First-principles data

| crystal | space group | case | functional | remark | result |
|---|---|---|---|---|---|
| zinc blende GeSi | - | O at an interstitial site complexed with F at an interstitial site, an ordered alloy, charge -1, Cs symmetry, local vibrational mode: the 2nd highest of 7 found about its light atoms | PBEsol at r2SCAN's lattice | the defect has a further local mode, which wasn't calculated | harmonic wavenumber (64-site cell, one k-point) 524 cm-1 |
| Ge(100)-2×1:H, with a single H on every dimer atom | - | reaction Ge-H* + SiH2Cl2 → Ge-SiH2Cl* + HCl, at a gas pressure of 10 Pa, in a 1.28 nm² simulation cell | transition-state theory on ωB97M-V//r2SCAN+rVV10 | r2SCAN+rVV10 missed its lab check on sticking probabilities; with estimated vibrations | log10 of the rate constant of the reaction from the adsorbed state in s⁻¹ (250 °C) -6.1 |
| non-crystalline Ga-Zn oxide of metal composition Ga:Zn = 1:5 | - | O atom (bonded to 4 Zn; 3.92 Å from the defect) at interstitial H (charge -1; as a hydroxyl; nearest metals Zn at 2.4 Å, Zn at 2.4 Å, Zn at 2.4 Å, Ga at 2.9 Å and Zn at 2.9 Å) | DFT-r2SCAN | not checked against measurements; a learned potential made the glass; metals trap two of the electrons, and in HSE06 such forms are almost never as stable as charge +1; without the cell's charged background, about 0.2 eV higher per unit of positive charge; with the core hole its sign may differ | initial-state O 1s binding-energy shift (relative to its element's mean in the defect-free film) 0.00 eV; initial-state O 1s binding-energy shift (relative to the same atom without the defect) 0.24 eV |
| cubic MgO | Fm-3m | Ag at an interstitial site | DFT-HSE06 | a lower state may be missing; less sure for a partly filled d or f shell; the host's gap may be too narrow; this method missed its lab check | transition level above valence band (+2/+1) 0.85 eV; transition level below conduction band (+2/+1) 5.68 eV; transition level above valence band (+1/0) 5.65 eV; transition level below conduction band (+1/0) 0.89 eV; transition level above valence band (0/-1) 6.29 eV; transition level below conduction band (0/-1) 0.25 eV |
| polar o-phase (Pca21) Hf0.5Zr0.5O2 (011) film with 8 layers of metal ions and vacuum on both sides | - | P along c, Hf and Zr ordered on alternate planes, F substituted for 2 O per 37 Å² on each face, 2 F per O removed | one-shot HSE06 on r2SCAN+rVV10 orbitals and geometries | not checked against measurements; the k-mesh can miss a band edge | electron affinity (from the bulk band edge, polarization's positive face) 3.77 eV; electron affinity (from the bulk band edge, polarization's negative face) 5.44 eV |
| amorphous SiO2 slab bearing 4.1 OH per square nanometer of surface | - | band of the C-H stretch of CH3 bonded to C (one mode per cell) at the reacting site before the step O-H* + O-Hf(NEtMe)3* → (O)2Hf(NEtMe)2* + HNEtMe (earlier: Hf(NEtMe)4 binds at O-H and loses NEtMe as HNEtMe), 1.5 nm² per periodic cell | rev-vdW-DF2 | one small patch, and a learned potential made the glass | mean length of the stretching bonds 1.102 Å |
| orthorhombic Au2In2Sr | Pnma | r2SCAN-optimized geometry with lattice parameters b < a < c | DFT-r2SCAN | - | product ρλ of resistivity and mean free path (constant mean free path, along a) 24.1 ×10⁻¹⁶ Ω m²; product ρλ of resistivity and mean free path (constant mean free path, along b) 14.6 ×10⁻¹⁶ Ω m²; product ρλ of resistivity and mean free path (constant mean free path, along c) 27.3 ×10⁻¹⁶ Ω m²; product ρλ of resistivity and mean free path (constant mean free path, from the conductivity's mean over directions) 20.5 ×10⁻¹⁶ Ω m² |
| YCoGa5 | P4/mmm | r2SCAN structure | r2SCAN+SOC | - | product ρλ of resistivity and mean free path (constant mean free path, along a) 14.0 ×10⁻¹⁶ Ω m²; product ρλ of resistivity and mean free path (constant mean free path, along c) 27.7 ×10⁻¹⁶ Ω m²; product ρλ of resistivity and mean free path (constant mean free path, from the conductivity's mean over directions) 16.8 ×10⁻¹⁶ Ω m² |
| wurtzite ZnO | P63mc | Mo on Zn's site, charge +4, no free-carrier scattering, 1e20 defects/cm³, averaged over directions | PBEsol (partly with r2SCAN force constants) + T-matrix and Boltzmann transport | the same calculation in r2SCAN missed its lab check on dopants that give free carriers; the defect's scattering is probably a little low; the change in the bonds probably reaches beyond the atoms calculated; rough, as a distortion around the defect is nearly unstable | lattice thermal conductivity at 200 K 22.4 W/(m K); lattice thermal conductivity at 400 K 13.7 W/(m K); lattice thermal conductivity at 600 K 9.94 W/(m K) |
| amorphous In-Ga-Zn oxide (In:Ga:Zn = 5:1:3) | - | O atom (bonded to 3 In and 1 Zn; 3.93 Å from the defect) at an O vacancy holding two H (charge 0; as two H on metals; the missing O was bonded to 2 In and 1 Zn; nearest metals In at 2.1 Å, In at 2.1 Å, Zn at 2.2 Å, In at 3.2 Å and Zn at 3.2 Å) | DFT-r2SCAN | such values missed their lab check; a learned potential made the glass | quadrupole coupling C_Q of ¹⁷O 1.32 MHz; field-gradient asymmetry η 0.76 |
| reaction TiH(N(CH3)2)2Cl* → Ti(N(CH3)2)2Cl* + H* on Al-terminated Al3Ti(110) | - | - | harmonic transition-state theory on r2SCAN+rVV10//rev-vdW-DF2 | the same calculation in rev-vdW-DF2 missed its lab check on barriers; may include the slab's own magnetism | log10 of the forward rate constant in s⁻¹ (200 °C) 6.3; log10 of the forward rate constant in s⁻¹ (300 °C) 7.7; log10 of the forward rate constant in s⁻¹ (400 °C) 8.6; log10 of the backward rate constant in s⁻¹ (300 °C, per site at unit coverages) 8.8 |
| O(2×2)/Ru(0001) surface with hcp-site O at 1/4 ML coverage | - | surface O atom (bonded to Ru, and to Si of the adsorbate; 0.9 Å above the adsorbate-free surface's top heavy atom) beside reacted SiH3(NiPr2) (split into C6H14NSi (on O and Ru) and 3 × H (on Ru)), surface concentration Γ = 0.99 nm⁻² | r2SCAN ΔSCF on r2SCAN+rVV10 geometries | its lab check passed, but had no case like this; other products may be lower | core-level O 1s binding energy (from the Fermi level, calibrated to one measured line) 529.16 eV |
| oxidative addition reaction NiCl2 + NH3 → NiH(NH2)Cl2 in the gas phase | - | - | ωB97M-V//ωB97X-D3(BJ) (ωB97X-V for some structures) | - | Eckart tunneling factor at the highest transition state (100 °C, singlet path) 1.1; Eckart tunneling factor at the highest transition state (200 °C, singlet path) 1.1; Eckart tunneling factor at the highest transition state (300 °C, singlet path) 1; Eckart tunneling factor at the highest transition state (400 °C, singlet path) 1 |
| PH3 adsorbate on the Co/Si-terminated CoSi2(110) facet | - | - | RPBE//rev-vdW-DF2 | the same calculation in rev-vdW-DF2 missed its lab check | adsorption energy (negative if bound) -0.91 eV |
| tetragonal Al3Hf | I4/mmm | vacancy on the Al sublattice, Al3Ti-type structure | RPBE | the same calculation in r2SCAN missed its lab check on diffusion in compounds | effective formation energy (stoichiometric crystal at 300 °C) 1.94 eV |
| 4H-CSi | - | Fe at an interstitial site, 4H polytype, charge -1, spin 1/2, about C1 symmetry, nucleus: Si with 4 C at 1.87 to 1.95 Å and 1 Fe at 2.25 Å, 2.25 Å from the atom with the most spin | DFT-HSE06 | the isotropic part lacks core polarization | principal ²⁹Si hyperfine value (smallest in size) 8.55 MHz; principal ²⁹Si hyperfine value (middle in size) 11.4 MHz; principal ²⁹Si hyperfine value (largest in size) 12.5 MHz |